First-principles data

compound; symmetry; system; functional; remark; IP (HSE06, most stable facet) [eV]; HSE06 electron affinity [eV]
Ge2As2S6ClF; P-1; (001) surface; HSE06, as a correction to r2SCAN+rVV10; the crystal distorts in a learned potential; 6.63; 3.30
K₂SeS₄(001) slab; P-1, #2; -; HSE06, as a correction to r2SCAN+rVV10; -; 5.17; 3.14